Calculated properties

bare, unpassivated (110) RuAl, surface Al atom (bonded to 6 Ru and 3 Al, and to N of the adsorbate; 0.1 Å above the adsorbate-free surface's top heavy atom) beside intact adsorbed NH, θ = 1.00 nm⁻² by PBEsol ΔSCF on r2SCAN+rVV10 geometries (remark: its lab check passed, but had no case like this; its calibration, in a metal, may not carry over) -> core-level Al 2p3/2 binding energy (from the Fermi level, calibrated to one measured line) 72.08 eV
clean α-Al2O3(0001), surface Al atom (bonded to 3 O, and to C and Al of the adsorbate; 0.4 Å above the adsorbate-free surface's top heavy atom) beside intact adsorbed AlEt3, θ = 0.73 nm⁻² by r2SCAN ΔSCF on r2SCAN+rVV10 geometries (remark: its lab check passed, but had no case like this; its calibration, in a metal, may not carry over; at best metastable, as a reacted form is lower) -> core-level Al 2p3/2 binding energy (from the vacuum level of the adsorbate-free surface, calibrated to one measured line) 78.09 eV
bare NiAl(110), surface Al atom (bonded to 6 Ni and 4 Al, and to As of the adsorbate; level with the adsorbate-free surface's top heavy atom; one of 2 alike) beside reacted AsH3 (split into AsH (on Al and Ni) and 2 × H (on Ni)), coverage 1.08 per nm² by r2SCAN ΔSCF on r2SCAN+rVV10 geometries (remark: its lab check passed, but had no case like this; its calibration, in a metal, may not carry over; other products may be lower) -> core-level Al 2p3/2 binding energy (from the Fermi level, calibrated to one measured line) 72.69 eV
bare AlN(10-10), surface Al atom (bonded to 3 N, and to C of the adsorbate; 0.2 Å above the adsorbate-free surface's top heavy atom) beside reacted SiMe4 (split into C3H9Si (on Al and N) and CH3 (on Al)), coverage 1.08 per nm² by HSE06 ΔSCF on r2SCAN+rVV10 geometries (remark: its lab check passed, but had no case like this; its calibration, in a metal, may not carry over; other products may be lower) -> core-level Al 2p3/2 binding energy (from the vacuum level of the adsorbate-free surface, calibrated to one measured line) 77.74 eV